monoclinic zirconium dioxide (P2₁/c, no. 14), complex formed by an oxygen vacancy and germanium at the zirconium position (V_O–Ge_Zr), charge -1, spin 1/2, on the O site with 3 Zr at a mean 2.09 Å, about C1 symmetry, nucleus: O with 3 Zr at 2.06 to 2.16 Å, 2.76 Å from the atom with the most spin by HSE → p-orbital spin population in the atom's PAW sphere 0.005 electrons